Calculated properties

- zircon-type yttrium chromate(V), (110) surface plane, 7.5 Å thick film: BLYP near-Fermi-level density of states (DOS, window half-width ≈ 0.2 eV) 0.503 states/eV per atom, spin polarization near the Fermi level 99.10 %, largest local magnetic moment (spin contribution) 1.598 Bohr magnetons
- CaPtGeSi2 (I4mm), (100) surface, 6.4 Å film: r2SCAN+SOC (remark: doubtful) near-Fermi-level density of states (DOS, window half-width ≈ 0.2 eV) 0.449 states/eV per atom